PBEsol predicts that Pt3PdGeSi3 in Pm (under +1.5% of biaxial strain in the (100) plane (on the ordered crystal's own axes)) has a density of electronic states g(E) within roughly 0.4 eV on either side of the Fermi level of 0.274 states/eV per atom.
LAK predicts that Au₃Cu₅Sn₈ in P2/m has a density of electronic states g(E) within roughly 0.4 eV on either side of the Fermi level of 0.317 states/eV per atom.